Simulation summary

Compound  Space group  Case  Theory  Remark  Result
α-cristobalite SiO2(101) slab bearing 4.9 single silanols (≡Si-OH) per square nanometer of surface  -  band of the antisymmetric C-H stretch of CH3 bonded to N (the lower in wavenumber of 2 such; 2 modes per cell) at the reacting site after the step O-H* + SiMe2(NMe2)2 → O-SiMe(NMe2)2* + CH4, 1.6 nm² cell  PBEsol  not checked against measurements; the product may have lower forms; rough, from few k-points  infrared intensity (per cell, summed over both in-plane directions) 100 km/mol
SiCl4 on a fluorinated β-Ga2O3(010) slab with 2.9 terminal and 8.7 bridging F per square nanometre  -  coverage 0.73 per nm², intact  HSE06-D3//r2SCAN+rVV10  not checked against measurements; the surface is metastable, as it has a lower form; at best metastable, as a reacted form is lower in r2SCAN+rVV10  adsorption energy (negative if bound) -0.72 eV
Si  -  Mo_i defect, neutral  HSE06 (partly with r2SCAN force constants) + T-matrix and Boltzmann transport  the same calculation in r2SCAN missed its lab check; rough, as it's largely extrapolated to long waves; from a small supercell, whose images affect the defect strongly  lattice thermal conductivity at 300 K (1e21 defects/cm³) 24.5 W/(m K)
decomposition of surface-bound CH3C(CH2)(O)C(CH2)CH2 to surface-bound CH3C(CH2)(O)C(CH)CH2 and hydrogen adatom on Ru(10-11)  -  -  r2SCAN+rVV10//rev-vdW-DF2  the same calculation in rev-vdW-DF2 missed its lab check  activation barrier from the adsorbed reactant 0.54 eV
the reaction Si3H8* + Cl* → SiH3SiH2SiH2* + HCl* on Sc/Si-terminated ScSi(010) (axes c < a < b)  -  -  harmonic transition-state theory on optB88-vdW//rev-vdW-DF2  the same calculation in rev-vdW-DF2 missed its lab check on barriers; the program warned about an electronic state; freeing the products takes more than this barrier; only an estimate, as no saddle converged; a reactant or product has no intact minimum  log10 of the forward rate constant in s⁻¹ (200 °C, per site at unit coverages) -9.1; log10 of the forward rate constant in s⁻¹ (300 °C, per site at unit coverages) -4.9; log10 of the forward rate constant in s⁻¹ (400 °C, per site at unit coverages) -2.0
bare amorphous InGaZnO4  -  surface Zn atom (bonded to 3 O, and to N of the adsorbate; 1.5 Å below the adsorbate-free surface's top heavy atom) beside intact adsorbed HfCp(NMe2)3, coverage 0.86 per nm²  r2SCAN ΔSCF on r2SCAN+rVV10 geometries  its lab check passed, but had no case like this; one small patch, and a learned potential made the glass  core-level Zn 2p3/2 binding-energy shift (relative to the substrate's own line) -0.01 eV; initial-state part of the Zn 2p3/2 shift (relative to the substrate's own line) 0.11 eV; final-state (screening) part of the Zn 2p3/2 shift (relative to the substrate's own line) -0.12 eV
gas-phase reaction Ge(NH2)2(NMe2)2 → Ge(NH2)2(NMe2) + NMe2  -  -  a collision-limit estimate on ωB97M(2)//PBE0-D3(BJ)  not checked against measurements  log10 of an upper bound on the high-pressure rate constant in s⁻¹ (200 °C) -14.4; log10 of an upper bound on the high-pressure rate constant in s⁻¹ (300 °C) -8.3; log10 of an upper bound on the high-pressure rate constant in s⁻¹ (400 °C) -4.1
reaction Al(C2H5)2(Cp)* → Al(C2H5)2* + (Cp)* on Al/Ni-terminated NiAl(110)  -  -  RPBE//rev-vdW-DF2  no saddle was found on the path  energy of the proposed path's top relative to the gas-phase reactant 0.60 eV
aminated monoclinic HfO2(001), with 3.8 bridging NH2 and 3.8 bridging OH per nm², after replacing 3.8 NH2 per nm² by Cl  -  1.05 nm² cell  r2SCAN+rVV10  from a provisional projection; the starting surface has a lower form  mean ICOHP of the intact back bonds to O before the modification (surface Hf bonded to 1 Cl of the added atoms) -5.11 eV; mean ICOHP of the intact back bonds to O after the modification (surface Hf bonded to 1 Cl of the added atoms) -4.98 eV
bare Mo(110) surface  -  band of the symmetric C-H stretch of CH2 bonded to C and S (one mode per cell) at the reacting site after the step EtSH → SEt* + H* (EtSH dissociates at a bond to H), 1.1 nm² cell  PBEsol  the product may have lower forms  mean length of the stretching bonds 1.102 Å
clean Ru(0001) surface versus an a-Ta2O5 surface with 4.7 OH groups per nm²  -  initial uptake of bis(ethylcyclopentadienyl)ruthenium after the inhibitor acetylacetone (enol) (100 Pa; a layer with a one-molecule gap in each cell wherever it stays), precursor at 10 Pa  transition-state theory on r2SCAN+rVV10 (no better than guessing on published processes)  this method missed its lab check on sticking probabilities; first steps on ideal surfaces, not a film's selectivity; one patch of a glass that a learned potential made; the slab has a lower form; this approach missed its lab check on selectivity; uptake on Ru(0001) may be too high  log10 of the uptake rate on Ru(0001) over that on Ta2O5 (150 °C) 22.2
4H-SiC  P63mc  Co_Si defect, 4H polytype, charge 0, spin 1/2, on the hexagonal site of Si, about Cs symmetry, nucleus: C with 4 Si at 1.87 to 1.89 Å, 4.76 Å from the atom with the most spin  HSE06  may be spin-contaminated  isotropic ¹³C hyperfine coupling a 5.92 MHz; axial ¹³C hyperfine coupling b (A∥ = a + 2b) 0.86 MHz; net spin on the atom (in its Voronoi cell) 0.007 electrons; net s spin on the atom (in its PAW sphere) 0.001 electrons; net p spin on the atom (in its PAW sphere) 0.003 electrons